formula, system, theory, remark, segregation energy from the same sort of site in bulk RuAl (negative if bound) at the most stable site [eV]
Ni substituting for Al at the Σ9 (221)[1-10] symmetric tilt grain boundary in CsCl-type RuAl, 1.25 solute atoms per nm², RPBE, not checked against measurements, -0.22